DFT results

compound	symmetry	system	method	remark	result	experimental value
silver chromium disulfide	R3m	uniaxial ε_[0001] = +2%, ε⊥ = 0	PBE+U	-	total magnetic moment per atom 0.75 Bohr magnetons per atom	-
niobium diselenide	-	free-standing 2D crystal, uniaxial ε = -1% along the shortest lattice translation	GGA-PBEsol	-	workfunction 5.56 eV	-
CdSn₂O₃	P4/nmm	fixed Sn₂ZnO₃ cell	r²SCAN+rVV10	-	density of states N(E) averaged over approximately EF ± 0.4 eV 0.195 states/eV per atom	-
AlFeLa₂O₆	P4/mmm	under 5 GPa	PET-OMat-S (machine-learned potential)	-	V/N 11.0 Å³ per atom	-
CrMoW₂N₄	Cm	-	PET-OMat-S (machine-learned potential)	-	arithmetic mean of the Voigt and Reuss shear moduli 210.2 GPa; VRH Young's modulus 523.2 GPa; Poisson's ratio νH in the Hill approximation 0.244; longitudinal sound velocity vl (polycrystalline) 7.129 km/s; vt (polycrystal) 4.146 km/s; Debye temperature from elastic wave velocities 642.1 K	-
B₄SbP₃	P-43m	-	HSE	-	calculated lowest direct bandgap 1.642 eV	-
Mo₄Ta₂CN₅	P3m1	-	r²SCAN+rVV10	doubtful: it includes the strain energy of another functional's geometry	formation enthalpy -0.67 eV/atom	-
NiMo₂TiSi₄	Pm	ε_[100] = -2%, uniaxial	GGA-PBE	-	V/N 13.7 Å³ per atom	-
tetragonal tungsten trioxide	P4/ncc	+3% (100) biaxial strain, out-of-plane dimension fixed	PET-OMAD-S (machine-learned potential)	-	strain energy Es 14.62 meV/atom; mean in-plane normal stress in the tension-positive convention 5.943 GPa	-
lanthanum aluminate	Imma	+1.12% [100]/[010] shear strain	HSE06@PBE	-	calculated lowest direct bandgap 5.781 eV	unstrained LaAlO3 (perovskite, R-3c): band gap = 5.6 eV
zinc oxide	-	uniaxial ε_[0001] = +1%, ε⊥ = 0	GGA-PBE	-	strain energy Es 0.659 meV/atom; σ (uniaxial, tension positive) 1.985 GPa	-
niobium pentachloride	P2₁/c	-	HSE	-	calculated band gap Eg 3.24 eV	NbCl5 (C2/m): band gap = 2.7 eV
MoTaCSi	R3m	-	GGA-PBEsol	-	density of states N(E) averaged over approximately EF ± 0.2 eV 0.783 states/eV per atom; mean Fermi speed 3.874 10⁵ m/s	-
NbFeSrO₅	C2/c	-	PBE+U	-	maximum spin magnetic moment on a single atom 4.200 Bohr magnetons	-
monoclinic potassium hexabromostannate	-	-	r²SCAN	-	V/N 33.6 Å³ per atom	-
Nb₂Zr₂HfN₅	R3m	-	LDA	doubtful: it includes the strain energy of another functional's geometry	formation enthalpy -1.87 eV/atom	-